First-principles data

- 2H-niobium diselenide: r2SCAN+D3(BJ) (remark: without LO-TO splitting) highest phonon wavenumber at q = 0 (without LO–TO splitting) 301 cm^-1
- MoAgNi2 in Pmm2: MACE-MPA-0 (machine-learned potential) G_Hill 48.63 GPa, isotropic Young's modulus in the Voigt–Reuss–Hill (VRH) scheme 133.7 GPa, ν_VRH 0.374, longitudinal wave velocity of the polycrystalline aggregate 4.986 km s⁻¹, S-wave velocity of the polycrystalline material 2.235 km s⁻¹, elastic Debye temperature θD 313.7 K
- Ti-W-Ni compound Ti2WNi in Fm-3m, uniaxial [001] strain of +0.5%: EAM (force field) lowest zone-center optical phonon frequency (negative if imaginary) 174.3 cm^-1
- Rb2CuAgZn2Se4 in C2/m, -2.4% uniaxial strain along [100], other dimensions held: DD-r2SCANH calculated band gap 3.3 eV
- yttrium aluminum oxide (Y6Al2O) in Fm-3m: DFT-r2SCAN calculated band gap 0.0 eV
- ordered TlGaSTe0.5Se0.5 in Pm: DFT-r2SCAN (remark: doubtful: it relaxed to a cell whose proportions differ from the given one's by over 8%) calculated band gap 1.3 eV
- Rh-Cu-Al compound RhCuAl2 in P4/mmm: DFT-HSE06 density of states N(E) averaged over approximately EF ± 0.2 eV 0.215 states/eV per atom, average vF 9.483 10⁵ m/s
- Al6PAs5 in C222, biaxially strained by +0.75% in the (001) plane: DFT-PBEsol lowest zone-center optical phonon frequency (negative if imaginary) 88.94 cm^-1, average lattice thermal conductivity at 300 K 41.81 W m⁻¹ K⁻¹, isotropic average of the lattice thermal conductivity tensor at 300 K in the absence of isotopic disorder 41.81 W m⁻¹ K⁻¹
- tantalum selenide (TaSe4) in P4/mcc: DFT-PBEsol (remark: without LO-TO splitting) highest phonon wavenumber at q = 0 (without LO–TO splitting) 229 cm^-1
- Li-Ce-Bi compound Li3CeBi2 in P-3m1, biaxially strained by +1.5% in the (10-10) plane: r2SCAN+SOC maximum local spin moment 1.019 μB, largest magnitude of the atomic orbital moment μL 0.229 μB
- Ti4AsSiN2 in P-6m2: HSE12s+SOC density of states N(E) averaged over approximately EF ± 0.2 eV 0.370 states/eV per atom
- Hf2Ge in I4/mcm, -2% biaxial strain in the (001) plane: PET-OMat-S (machine-learned potential) lowest zone-center optical phonon frequency (negative if imaginary) 88.53 cm^-1
- titanium niobium carbide (Ti2NbC) in C2/m: DFT-r2SCAN density of states N(E) averaged over approximately EF ± 0.2 eV 0.824 states/eV per atom, average vF 3.079 10⁵ m/s, isotropically averaged Drude plasma energy 4.208 eV, ρ × λ (directional average) 10.46 10⁻¹⁶ Ω m²
- CaSnO3 in R-3: DFT (LDA) (remark: doubtful: it includes the strain energy of another functional's geometry) ΔHf -2.7 eV per atom
- zirconium vanadium iodide (ZrVI6) in P-31m: rVV10 (remark: not the ground state) net spin moment 0.4 μ_B/atom
- TiGe2 in I4/mmm, on the lattice of MoGe2: rMS-RPBEl calculated band gap 0.0 eV [experiment: unstrained TiGe2 (Fddd): band gap 0 eV (metallic, no gap)]
- Pt-Pd-Co-Ni compound PtPdCo2Ni2 in Imm2: PBEsol+SOC density of states N(E) averaged over approximately EF ± 0.4 eV 1.444 states/eV per atom, maximum local spin moment 1.842 μB, largest magnitude of the atomic orbital moment μL 0.120 μB
- ordered LiCd0.5Zn0.5As in R3m: DFT (LDA) average volume per atom 18 Å^3/atom
- wurtzite AlAs in P63mc, at 4 GPa: DFT-r2SCAN relative volume change -4.633 %
- barium strontium oxide (Ba2Sr2O3) in Cmm2: DFT-r2SCAN ΔHf -2.3 eV per atom
- vanadium monohydride in Cccm: DFT-PBEsol density of states N(E) averaged over approximately EF ± 0.2 eV 0.335 states/eV per atom, average vF 4.229 10⁵ m/s, isotropically averaged Drude plasma energy 4.952 eV, ρ × λ (directional average) 10.26 10⁻¹⁶ Ω m²
- titanium gallium germanide (Ti4GaGe) in P4/mmm: MACE-MPA-0 (machine-learned potential) stiffness matrix element C11 136.6 GPa, stiffness matrix element C12 153.0 GPa, stiffness matrix element C13 115.3 GPa, stiffness matrix element C33 188.9 GPa, stiffness matrix element C44 94.35 GPa
- Ag-In-Sn compound Ag10InSn in C2/m: DFT-HSE06 calculated band gap 0.0 eV
- ordered Rb1.5K0.5O in P-4m2: DFT-PBEsol average volume per atom 24 Å^3/atom